DFT results

PBEsol ΔSCF on r2SCAN+rVV10 geometries run on bare cubic TaN(100), distorted, surface Ta atom (bonded to 5 N, and to O of the adsorbate; 0.5 Å below the adsorbate-free surface's top heavy atom; one of 4 alike) beside intact adsorbed Ti(OiPr)4, coverage 0.65 per nm² (remark: its lab check passed, but had no case like this; the thin slab distorts; the surface is metastable, as it has a lower form; the slab is probably too thin, so it may be 0.4 eV off) finished: Ta 4f7/2 CLS relative to the substrate component = -0.10 eV